When the Ta3CoAl2C (111) surface [Fd-3m] is calculated with RPBE, the adsorption energy of N by RPBE is -2.08 eV.